Simulation summary

At the r2SCAN-D4/SMD//B3LYP-D4 level, the aqueous oxidation of the Si-H bond of SiH2(NH2)-H (a cluster model of hydrogen-rich nitride or polysilazane) by peracetic acid (3 further explicit waters, etchant at 1 mol/L, multistep oxidation) (remark: this method missed its lab check; the change with temperature is unreliable; probably overstates the barrier, as another protonated group would leave first) shows a common logarithm of the transition-state theory (TST) rate per bond per second in 1 molar etchant at 80 °C of 6.3.